{"formula": "the reaction Mo(C6H6)2* → Mo(cyclo[CCHCHCHCHCH])(C6H6)* + H* on Mo(110) precovered with 4.6 H per nm²", "case": "1.75 nm² cell", "xc": "harmonic transition-state theory on optB88-vdW//rev-vdW-DF2", "remark": "the same calculation in rev-vdW-DF2 missed its lab check on clean surfaces' barriers; any barrier to entering the layer is left out; may be too fast, as any rise to the separated fragments isn't counted", "log10 of the reaction probability per collision from the gas (300 °C, if the layer doesn't block it)": 0.0}
{"formula": "reaction Ru(tmm)(CO)3* → Ru(tmm)(CO)2* + CO* on Ru(0001) precovered with 3.1 tmm per nm²", "case": "1.59 nm² cell, tmm: trimethylenemethane", "xc": "harmonic transition-state theory on RPBE//rev-vdW-DF2", "remark": "getting through the layer probably has a higher barrier; may be too fast, as any rise to the separated fragments isn't counted", "log10 of the reaction probability per collision from the gas (300 °C, if the layer doesn't block it)": -42.4}
{"formula": "reaction RhCp(CO)2* → Rh(CO)2* + (Cp)* on Rh(111) precovered with 1.3 (Cp) per nm²", "case": "slab cell with a surface area of 1.57 nm²", "xc": "harmonic transition-state theory on r²SCAN+rVV10//rev-vdW-DF2", "remark": "the same calculation in rev-vdW-DF2 missed its lab check on clean surfaces' barriers; DFT didn't follow the whole path; the slab's lower magnetic state isn't used; may be too fast, as any rise to the separated fragments isn't counted", "log10 of the reaction probability per collision from the gas (300 °C, if the layer doesn't block it)": 0.0}